Ba4HfSnO8 (Cmmm)
functional: HSE06
remark: doubtful: it includes the strain energy of another functional's geometry
energy of mixing from Ba2SnO4 and Ba2HfO4 in the I4/mmm structure: -4.719 meV/atom